Simulation summary

YCo2P2 in I4/mmm, (102) surface / r2SCAN meta-GGA / surface energy σ: 1.55 J/m^2
GaNaTe2 in Fdd2 / r²SCAN+rVV10 / mass density: 4.62 g/cm³ / energy of cohesion: 2.98 eV atom⁻¹